First-principles data

Compound & Symmetry & Case & Functional & ΔV/V$_{0}$ [%] \\
\hline
CuN$_{3}$ & I4$_{1}$/amd & 4 GPa & r2SCAN+rVV10 & -8.577 \\
Ca$_{6}$W$_{2}$N$_{6}$O & R$\bar{3}$ & 3 GPa & DFT (r2SCAN) & -3.552 \\
Fe$_{2}$TeS$_{6}$ & P4$_{2}$/mnm & 15 GPa & DFT (r2SCAN) & -17.46 \\
In$_{7}$GaSe$_{5}$S$_{3}$ & P3m1 & 1.5 GPa & HSE06+D3 & -5.554 \\